| Crystal | Symmetry | Theory | Lattice constant a [Å] | Lattice constant b [Å] | Lattice constant c [Å] | Density [g/cm³] | Mean distance to the nearest neighbour [Å] | Β of the conventional cell [°] |
|---|---|---|---|---|---|---|---|---|
| HfPtS2Te2 | Pm | PBE+D3(BJ) | 6.020 | 3.764 | 6.117 | 8.312 | 2.530 | 92.85 |